Computed values

AgPb2As3 (space group Cc) by WC => calculated band gap 0.0 eV
trigonal Sn2Ta2SSe7 (space group P3m1), ε_biax = -0.8% in the (0001) plane by r²SCAN+D3(BJ) => mean atomic volume 24 A^3/atom